Simulation summary

Calculations on a neutral vacant ytterbium site in C15 Ir$_{2}$Yb (24 atoms per supercell) with r2SCAN (remark: doubtful: the average over energy may be far from the value at the Fermi level itself, and can even change the other way) yield a N(E) within ~0.4 eV of E$_{F}$ of 0.984 states/eV per atom.
With HSE06, we obtain for the ordered AgCl$_{0.5}$Br$_{0.5}$(110) surface (Fmm2) (t$_{film}$ = 8.1 Å) an electron affinity of 3.31 eV.